Simulation summary

Within HSE06 hybrid DFT, SrPdAuSi<sub>2</sub> (#119) (ε_[110] = +1.2%, uniaxial) is found to have a volume of 19 A^3/atom.